First-principles data

Within DD-PBE0 on HSE06 geometries, the C-C pair (C_Si–C_i) in 4H-silicon carbide (4H polytype, charge -1, spin 1/2, on the quasi-cubic site of Si, about Cs symmetry, nucleus: Si with 4 C at 1.83 to 1.89 Å, 2.67 Å from the atom with the most spin, mean of 2 alike) (remark: the isotropic part lacks core polarization) is found to have an isotropic HFCC of ²⁹Si of -57.2 MHz and an anisotropic HF interaction constant b for ²⁹Si (defined by A∥ = a + 2b) of -4.01 MHz.